{"compound": "SrCd2YTe4", "space_group": "Cmmm", "method": "PBEsol", "density of states within about 0.4 eV of the Fermi level [states/eV per atom]": 0.261, "energy relative to the P2/m order [meV/atom]": -69.84}
{"compound": "Nb2NiAl3", "space_group": "P6_3/mmc", "system": "+2.4% biaxial strain in the (10-10) plane, other dimensions held", "method": "PBEsol", "density of states within about 0.4 eV of the Fermi level [states/eV per atom]": 0.532, "energy relative to the unstrained cell [meV/atom]": 20.02, "mean in-plane stress, positive in tension [GPa]": 8.928}
{"compound": "La2Cu2O5", "space_group": "Pbam", "system": "-2.4% biaxial strain in the (001) plane", "method": "BEEF-vdW", "density of states within about 0.4 eV of the Fermi level [states/eV per atom]": 0.244}
{"compound": "AgYPo2", "space_group": "Imma", "method": "PBEsol", "density of states within about 0.4 eV of the Fermi level [states/eV per atom]": 0.249, "energy relative to the R-3m order [meV/atom]": 25.53}
{"compound": "hexagonal Mg2Ni", "space_group": "P6_222", "system": "+2.25% shear strain between [11-20] and [1-100]", "method": "r2SCAN+rVV10", "density of states within about 0.4 eV of the Fermi level [states/eV per atom]": 0.477}
{"compound": "NbRe3S4Se4", "space_group": "P-6m2", "method": "r2SCAN+D3(BJ)", "density of states within about 0.4 eV of the Fermi level [states/eV per atom]": 0.637}
{"compound": "SrPt2Zn3", "space_group": "Cmcm", "method": "PBEsol", "density of states within about 0.4 eV of the Fermi level [states/eV per atom]": 0.391, "energy relative to the P6/mmm structure [meV/atom]": -2.34}
{"compound": "ZrPt2In", "space_group": "P4_2/mmc", "method": "r2SCAN+SOC", "density of states within about 0.4 eV of the Fermi level [states/eV per atom]": 0.577}
{"compound": "MgCdB4", "space_group": "Cm", "method": "PBEsol", "density of states within about 0.4 eV of the Fermi level [states/eV per atom]": 0.215, "energy relative to the Pmmm order [meV/atom]": -0.069}
{"compound": "Pt3Ir2CuAl6", "space_group": "Cmmm", "system": "on the lattice of Pt3Ni2CuAl6", "method": "LAK", "density of states within about 0.4 eV of the Fermi level [states/eV per atom]": 0.265}
{"compound": "Hf3SnS5Te3", "space_group": "P3m1", "method": "HSEsol", "density of states within about 0.4 eV of the Fermi level [states/eV per atom]": 0.171}
{"compound": "Hf3TiC2S2", "space_group": "P-3m1", "system": "P-3m1 order with 20% unlike pairs", "method": "AM05", "density of states within about 0.4 eV of the Fermi level [states/eV per atom]": 0.237}
{"compound": "Ta6Pt7", "space_group": "R-3m", "method": "PBEsol", "density of states within about 0.4 eV of the Fermi level [states/eV per atom]": 0.772, "shear modulus (Hill average) [GPa]": 83.73, "Young's modulus (Hill average) [GPa]": 227.6, "elastic constant C11 [GPa]": 481.1, "elastic constant C12 [GPa]": 192.7, "elastic constant C13 [GPa]": 149.6}
{"compound": "Nb3Co2Rh", "space_group": "Cm", "system": "at 12 GPa", "method": "PBEsol", "density of states within about 0.4 eV of the Fermi level [states/eV per atom]": 1.019}
{"compound": "Zr4Pt2NiPd", "space_group": "P1", "system": "P1 order with 56% unlike pairs", "method": "r2SCAN", "density of states within about 0.4 eV of the Fermi level [states/eV per atom]": 0.748, "energy relative to the Pm order [meV/atom]": -2.223}
{"compound": "Pt5Ni", "space_group": "P4/mmm", "system": "spins alternating (001) planes", "method": "r2SCAN", "density of states within about 0.4 eV of the Fermi level [states/eV per atom]": 1.192, "largest spin moment on one atom [μB]": 1.065}